Simulation summary

HgPbSe2 (R-3m), pressurized to 1.5 GPa by LAK (remark: doubtful: the gap is so narrow that the bands may be crossed or inverted) → theoretical smallest direct gap 1.075 eV
BiIn2GaO6 (R3) by mBJ → theoretical smallest direct gap 3.509 eV
cubic CsGeBr3 (Pm-3m) by TASK → theoretical smallest direct gap 1.078 eV
In2Al5P2As5 (R3m), on the lattice of Ga2Al5P2As5 by DFT (PBE) → theoretical smallest direct gap 1.101 eV